compound; case; theory; electron affinity [eV]
orthorhombic barium fluoride; (001) facet, F-terminated, with Ba beneath, from the bulk band edges; r2SCAN; -0.8